Simulation summary

| Compound | Space group | System | Method | Remark | Hole mass (harmonic mean over directions) [m_e] |
|---|---|---|---|---|---|
| NbW2ReSe8 | Pmm2 | - | GGA-PBE | - | 0.973 |
| monoclinic NbLaO4 | P21 | on the lattice of YNbO4 | GGA-PBE | doubtful | 2.380 |